Within one-shot HSE06 on r2SCAN+rVV10 orbitals and geometries, a free-standing (100) film of 6 cation layers cut from polar orthorhombic (Pca21) Hf0.5Zr0.5O2 (polar axis c, Hf and Zr in alternate planes, with 1 × (O replaced by 2 F) on each face per 26 Å² cell) (remark: this method missed its lab check; the k-mesh can miss a band edge) is found to have an ionisation energy (from the bulk band edge, polarization's positive face) of 8.87 eV and an ionisation energy (from the bulk band edge, polarization's negative face) of 9.07 eV.
Within HSE06 on r2SCAN+rVV10 geometries, a free-standing (100) slab of nonpolar orthorhombic (Pbcn) HfO₂ with 6 cation layers (orientation referred to a 4.9 Å × 5.7 Å × 5.2 Å cell, in-plane strain εxx = εyy = +1.5%, uncovered faces) (remark: this method missed its lab check; the k-mesh can miss a band edge) is found to have an ionisation energy (from the bulk band edge, mean of both faces) of 8.86 eV.